compound  symmetry  functional  elastic stiffness constant C$_{44}$ [GPa]  Poisson's ratio from the Hill-averaged bulk and shear moduli  aggregate compressional wave velocity V$_{P}$ [km s⁻¹]  v$_{t}$ (polycrystal) [km s⁻¹]  θ$_{D}$ from elastic constants [K]
ordered Ba$_{1.5}$Ca$_{0.5}$Ti$_{2}$O$_{5}$  I4/mmm  MACE-MPA-0 (machine-learned potential)  46.70  0.310  6.027  3.163  430.6